| compound | system | theory | remark | Bader charge of the Cu atom [e] | total Bader charge of the ligands [e] | outward displacement of the Cu atom [Å] | length of the Cu atom's shortest bond to the surface [Å] | number of the Cu atom's remaining bonds to the surface |
|---|---|---|---|---|---|---|---|---|
| (110) CuCl surface | top Cu atom (originally bonded to 3 Cl) carrying 1 NMe2 (the surface has 1 Cl fewer), A = 1.60 nm² per surface cell | r2SCAN+rVV10 | the whole slab distorted, so it may not be the real surface | 0.58 | -0.41 | 0.65 | 2.13 | 1 |